Simulation summary

compound & system & theory & remark & relative stacking energy, referenced to AbBcA BcCaB [meV per unit cell] & distance from the top atomic plane of the lower layer to the bottom atomic plane of the upper layer [Å] & electrostatic potential jump from the vacuum below to the vacuum above [mV] \\
\hline
a bilayer of α-In2Se3-type Al2Te3 (fourfold side down) with its upper layer shifted 5/6 of the cell's long diagonal from AbBcA AbBcA stacking & sites lettered from the bottom, anions in capitals, AbBcA BcCaB is at 1/3 & r2SCAN+rVV10 & not checked against measurements; rough, as the gap is nearly or fully closed & 51.40 & 3.917 & -2505.5 \\